* orthorhombic Mg$_3$GaSn$_2$ [#65], Sn-119 Mossbauer data: r2SCAN tin isomer shift referenced to SnO$_2$ or CaSnO$_3$ 2.33 mm/s, tin quadrupole splitting Δ -0.95 mm/s, zz component of the Sn electric-field-gradient tensor in its principal axis system 11.4 ×10²¹ V/m², η$_Q$(Sn) 0.10
* Rb2MnSnTe4 [Fddd], 119Sn Mössbauer spectrum: r2SCAN+rVV10 tin isomer shift referenced to SnO$_2$ or CaSnO$_3$ 1.77 mm/s, tin quadrupole splitting Δ 0.08 mm/s, zz component of the Sn electric-field-gradient tensor in its principal axis system -0.88 ×10²¹ V/m², η$_Q$(Sn) 0.42
* PdPt5Sn2 [Pbam], 119Sn Mössbauer spectrum: r2SCAN tin isomer shift referenced to SnO$_2$ or CaSnO$_3$ 1.46 mm/s, tin quadrupole splitting Δ 0.01 mm/s, zz component of the Sn electric-field-gradient tensor in its principal axis system -0.079 ×10²¹ V/m², η$_Q$(Sn) 0.58
* tetragonal Nb$_2$FePdSn$_2$ [#122], Sn-119 Mossbauer data: r2SCAN tin isomer shift referenced to SnO$_2$ or CaSnO$_3$ 1.47 mm/s, tin quadrupole splitting Δ -0.15 mm/s, zz component of the Sn electric-field-gradient tensor in its principal axis system 1.62 ×10²¹ V/m², η$_Q$(Sn) 0.95
* rhombohedral Zn$_3$SnSb$_3$ [#148], Sn-119 Mossbauer data: r2SCAN+rVV10 tin isomer shift referenced to SnO$_2$ or CaSnO$_3$ 3.04 mm/s, tin quadrupole splitting Δ -0.14 mm/s, zz component of the Sn electric-field-gradient tensor in its principal axis system 1.64 ×10²¹ V/m², η$_Q$(Sn) 0.00
* tetragonal Cu$_2$GaSnTe$_4$ [#121], Sn-119 Mossbauer data: r2SCAN+rVV10 tin isomer shift referenced to SnO$_2$ or CaSnO$_3$ 3.03 mm/s, tin quadrupole splitting Δ -0.08 mm/s, zz component of the Sn electric-field-gradient tensor in its principal axis system 0.94 ×10²¹ V/m², η$_Q$(Sn) 0.00
* rhombohedral MgSc$_2$SnO$_6$ [#146], Sn-119 Mossbauer data: r2SCAN tin isomer shift referenced to SnO$_2$ or CaSnO$_3$ 0.17 mm/s, tin quadrupole splitting Δ -0.19 mm/s, zz component of the Sn electric-field-gradient tensor in its principal axis system 2.28 ×10²¹ V/m², η$_Q$(Sn) 0.00
* hexagonal La$_3$Ni$_2$PdSn$_3$ [#189], Sn-119 Mossbauer data: r2SCAN tin isomer shift referenced to SnO$_2$ or CaSnO$_3$ 1.83 mm/s, tin quadrupole splitting Δ -0.89 mm/s, zz component of the Sn electric-field-gradient tensor in its principal axis system 10.7 ×10²¹ V/m², η$_Q$(Sn) 0.06
* tetragonal HgSnPo [#129], Sn-119 Mossbauer data: r2SCAN+rVV10 tin isomer shift referenced to SnO$_2$ or CaSnO$_3$ 3.28 mm/s, tin quadrupole splitting Δ 0.60 mm/s, zz component of the Sn electric-field-gradient tensor in its principal axis system -7.30 ×10²¹ V/m², η$_Q$(Sn) 0.00
* Sr6Sn2N [Fm-3m], 119Sn Mössbauer spectrum: r2SCAN tin isomer shift referenced to SnO$_2$ or CaSnO$_3$ 1.78 mm/s, tin quadrupole splitting Δ 0.00 mm/s
* monoclinic PdSnSe$_4$ [#12], Sn-119 Mossbauer data: r2SCAN+rVV10 tin isomer shift referenced to SnO$_2$ or CaSnO$_3$ 1.51 mm/s, tin quadrupole splitting Δ 0.27 mm/s, zz component of the Sn electric-field-gradient tensor in its principal axis system -3.11 ×10²¹ V/m², η$_Q$(Sn) 0.51
* rhombohedral Ba$_3$Pt$_8$Sn [#160], Sn-119 Mossbauer data: r2SCAN tin isomer shift referenced to SnO$_2$ or CaSnO$_3$ 2.74 mm/s, tin quadrupole splitting Δ 0.92 mm/s, zz component of the Sn electric-field-gradient tensor in its principal axis system -11.1 ×10²¹ V/m², η$_Q$(Sn) 0.00
* cubic Y$_{12}$Ni$_6$Sn [#204], Sn-119 Mossbauer data: r2SCAN tin isomer shift referenced to SnO$_2$ or CaSnO$_3$ 1.66 mm/s, tin quadrupole splitting Δ 0.00 mm/s
* monoclinic AgCuSnTe$_3$ [#11], Sn-119 Mossbauer data: r2SCAN+rVV10 tin isomer shift referenced to SnO$_2$ or CaSnO$_3$ 2.92 mm/s, tin quadrupole splitting Δ 0.21 mm/s, zz component of the Sn electric-field-gradient tensor in its principal axis system -2.18 ×10²¹ V/m², η$_Q$(Sn) 0.94
* tetragonal C$_8$H$_{24}$MnN$_2$Se$_{10}$Sn$_4$ [#82], Sn-119 Mossbauer data: r2SCAN+rVV10 tin isomer shift referenced to SnO$_2$ or CaSnO$_3$ 1.55 mm/s, tin quadrupole splitting Δ 0.61 mm/s, zz component of the Sn electric-field-gradient tensor in its principal axis system -7.23 ×10²¹ V/m², η$_Q$(Sn) 0.31
* tetragonal ScMn$_2$Sn$_2$ [#139], Sn-119 Mossbauer data: r2SCAN tin isomer shift referenced to SnO$_2$ or CaSnO$_3$ 1.67 mm/s, tin quadrupole splitting Δ -0.67 mm/s, zz component of the Sn electric-field-gradient tensor in its principal axis system 8.05 ×10²¹ V/m², η$_Q$(Sn) 0.00
* Ca2GaSn2 [P4/mbm], 119Sn Mössbauer spectrum: r2SCAN tin isomer shift referenced to SnO$_2$ or CaSnO$_3$ 2.15 mm/s, tin quadrupole splitting Δ 2.11 mm/s, zz component of the Sn electric-field-gradient tensor in its principal axis system -25.3 ×10²¹ V/m², η$_Q$(Sn) 0.17
* monoclinic Ca$_8$Sn$_2$Bi [#12], Sn-119 Mossbauer data: r2SCAN tin isomer shift referenced to SnO$_2$ or CaSnO$_3$ 1.84 mm/s, tin quadrupole splitting Δ -0.55 mm/s, zz component of the Sn electric-field-gradient tensor in its principal axis system 6.45 ×10²¹ V/m², η$_Q$(Sn) 0.39
* BaBi2SnS6 [R3], 119Sn Mössbauer spectrum: r2SCAN+rVV10 tin isomer shift referenced to SnO$_2$ or CaSnO$_3$ 1.14 mm/s, tin quadrupole splitting Δ 0.05 mm/s, zz component of the Sn electric-field-gradient tensor in its principal axis system -0.65 ×10²¹ V/m², η$_Q$(Sn) 0.00
* tetragonal Ni$_9$Sn$_2$Te [#123], Sn-119 Mossbauer data: r2SCAN tin isomer shift referenced to SnO$_2$ or CaSnO$_3$ 1.38 mm/s, tin quadrupole splitting Δ 0.04 mm/s, zz component of the Sn electric-field-gradient tensor in its principal axis system -0.52 ×10²¹ V/m², η$_Q$(Sn) 0.00
* monoclinic BiSnF$_5$ [#15], Sn-119 Mossbauer data: r2SCAN tin isomer shift referenced to SnO$_2$ or CaSnO$_3$ 3.53 mm/s, tin quadrupole splitting Δ 1.40 mm/s, zz component of the Sn electric-field-gradient tensor in its principal axis system -16.2 ×10²¹ V/m², η$_Q$(Sn) 0.51
* monoclinic MgAg$_4$Sn [#12], Sn-119 Mossbauer data: r2SCAN tin isomer shift referenced to SnO$_2$ or CaSnO$_3$ 2.10 mm/s, tin quadrupole splitting Δ -0.35 mm/s, zz component of the Sn electric-field-gradient tensor in its principal axis system 3.67 ×10²¹ V/m², η$_Q$(Sn) 0.94
* orthorhombic TiRuSn [#62], Sn-119 Mossbauer data: r2SCAN tin isomer shift referenced to SnO$_2$ or CaSnO$_3$ 1.44 mm/s, tin quadrupole splitting Δ -0.94 mm/s, zz component of the Sn electric-field-gradient tensor in its principal axis system 11.3 ×10²¹ V/m², η$_Q$(Sn) 0.07
* triclinic CuSnF$_6$ [#2], Sn-119 Mossbauer data: r2SCAN tin isomer shift referenced to SnO$_2$ or CaSnO$_3$ -0.28 mm/s, tin quadrupole splitting Δ 0.83 mm/s, zz component of the Sn electric-field-gradient tensor in its principal axis system -10.0 ×10²¹ V/m², η$_Q$(Sn) 0.08
* Ag2AuSnTe4 [I-42m], 119Sn Mössbauer spectrum: r2SCAN+rVV10 tin isomer shift referenced to SnO$_2$ or CaSnO$_3$ 2.07 mm/s, tin quadrupole splitting Δ 0.03 mm/s, zz component of the Sn electric-field-gradient tensor in its principal axis system -0.38 ×10²¹ V/m², η$_Q$(Sn) 0.00
* orthorhombic Ni$_8$Sn$_2$Sb [#71], Sn-119 Mossbauer data: r2SCAN tin isomer shift referenced to SnO$_2$ or CaSnO$_3$ 1.48 mm/s, tin quadrupole splitting Δ 0.73 mm/s, zz component of the Sn electric-field-gradient tensor in its principal axis system -8.75 ×10²¹ V/m², η$_Q$(Sn) 0.15
* ZnSnP4O12 [C2/c], 119Sn Mössbauer spectrum: r2SCAN tin isomer shift referenced to SnO$_2$ or CaSnO$_3$ 4.70 mm/s, tin quadrupole splitting Δ -0.42 mm/s, zz component of the Sn electric-field-gradient tensor in its principal axis system 4.44 ×10²¹ V/m², η$_Q$(Sn) 0.96
* tetragonal ZrIr$_4$Zn$_2$Sn [#123], Sn-119 Mossbauer data: r2SCAN tin isomer shift referenced to SnO$_2$ or CaSnO$_3$ 1.08 mm/s, tin quadrupole splitting Δ 0.18 mm/s, zz component of the Sn electric-field-gradient tensor in its principal axis system -2.21 ×10²¹ V/m², η$_Q$(Sn) 0.00
* tetragonal Rh$_4$Zn$_2$SnGe [#123], Sn-119 Mossbauer data: r2SCAN tin isomer shift referenced to SnO$_2$ or CaSnO$_3$ 1.21 mm/s, tin quadrupole splitting Δ 0.43 mm/s, zz component of the Sn electric-field-gradient tensor in its principal axis system -5.14 ×10²¹ V/m², η$_Q$(Sn) 0.00
* Pt7Al2Sn [I4/mmm], 119Sn Mössbauer spectrum: r2SCAN tin isomer shift referenced to SnO$_2$ or CaSnO$_3$ 1.29 mm/s, tin quadrupole splitting Δ 0.06 mm/s, zz component of the Sn electric-field-gradient tensor in its principal axis system -0.67 ×10²¹ V/m², η$_Q$(Sn) 0.00
* monoclinic Na$_2$CeSnSe$_4$ [#10], Sn-119 Mossbauer data: r2SCAN+rVV10 tin isomer shift referenced to SnO$_2$ or CaSnO$_3$ 3.07 mm/s, tin quadrupole splitting Δ 0.09 mm/s, zz component of the Sn electric-field-gradient tensor in its principal axis system 0.94 ×10²¹ V/m², η$_Q$(Sn) 0.97
* SrAgSnTe3 [P21/m], 119Sn Mössbauer spectrum: r2SCAN+rVV10 tin isomer shift referenced to SnO$_2$ or CaSnO$_3$ 2.92 mm/s, tin quadrupole splitting Δ 0.50 mm/s, zz component of the Sn electric-field-gradient tensor in its principal axis system -5.98 ×10²¹ V/m², η$_Q$(Sn) 0.19